DFT results

DFT-r2SCAN gives ordered Hf0.125Zr0.75Ti0.125 (Amm2) a Re(ε) at 633 nm of -4.4 and an ε2 at 633 nm of 29.
DFT-r2SCAN gives ErPdAl (Pnma) a Re(ε) at 633 nm of -3.9 and an ε2 at 633 nm of 18.
DFT-r2SCAN gives Sc3TiAl4 (P4/mmm) a Re(ε) at 633 nm of 0.06 and an ε2 at 633 nm of 28.
DFT-r2SCAN predicts that Ta5Tc4Os (P4/mmm) has a Re(ε) at 633 nm of 29 and an ε2 at 633 nm of 33.
DFT-r2SCAN gives CoNi3 (I4/mmm) a Re(ε) at 633 nm of -12 and an ε2 at 633 nm of 26.
DFT-r2SCAN predicts that SrRh2Ge (Cmcm) has a Re(ε) at 633 nm of -0.38 and an ε2 at 633 nm of 15.
DFT-r2SCAN predicts that MgCu2Zn10 (Fmmm) has a Re(ε) at 633 nm of -24 and an ε2 at 633 nm of 24.
DFT-r2SCAN predicts that YIr2PdB (P4/mmm) has a Re(ε) at 633 nm of 12 and an ε2 at 633 nm of 22.
DFT-r2SCAN predicts that CaLa4Ga5 (P4/mmm) has a Re(ε) at 633 nm of -5.5 and an ε2 at 633 nm of 25.
DFT-r2SCAN predicts that Mg5Ga2 (pentamagnesium digallide) (C2/c) has a Re(ε) at 633 nm of -18 and an ε2 at 633 nm of 37.
DFT-r2SCAN predicts that Rh3Zn3Sb (R-3m) has a Re(ε) at 633 nm of -8.8 and an ε2 at 633 nm of 20.
DFT-r2SCAN predicts that LuScO2 (R-3m) has a Re(ε) at 633 nm of -2.9 and an ε2 at 633 nm of 8.5.
DFT-r2SCAN predicts that AgZn4Ga (C2/c) has a Re(ε) at 633 nm of -32 and an ε2 at 633 nm of 34.
DFT-r2SCAN predicts that HfIn2 (Cmmm) has a Re(ε) at 633 nm of 4.9 and an ε2 at 633 nm of 29.
DFT-r2SCAN gives Mg6RhPd (I4/mmm) a Re(ε) at 633 nm of -8.7 and an ε2 at 633 nm of 14.
DFT-r2SCAN predicts that CrPt8 (I4/mmm) has a Re(ε) at 633 nm of -17 and an ε2 at 633 nm of 24.
DFT-r2SCAN predicts that TiV4W3 (P4/mmm) has a Re(ε) at 633 nm of 1.1 and an ε2 at 633 nm of 23.
DFT-r2SCAN predicts that CaSc2Pt2 (I4/mmm) has a Re(ε) at 633 nm of -3.7 and an ε2 at 633 nm of 15.
DFT-r2SCAN predicts that SrCaAgSn (F-43m) has a Re(ε) at 633 nm of -2.6 and an ε2 at 633 nm of 17.
DFT-r2SCAN predicts that CrCoIr2 (Pmm2) has a Re(ε) at 633 nm of -5.2 and an ε2 at 633 nm of 44.
DFT-r2SCAN predicts that ScPd5Pt6 (Immm) has a Re(ε) at 633 nm of -17 and an ε2 at 633 nm of 21.
DFT-r2SCAN gives YSc2Ag (Pnma) a Re(ε) at 633 nm of -4.0 and an ε2 at 633 nm of 18.
DFT-r2SCAN predicts that Y2RhAl3 (P63/mmc) has a Re(ε) at 633 nm of 4.7 and an ε2 at 633 nm of 22.
DFT-r2SCAN predicts that TiPd2 (Immm) has a Re(ε) at 633 nm of 13 and an ε2 at 633 nm of 19.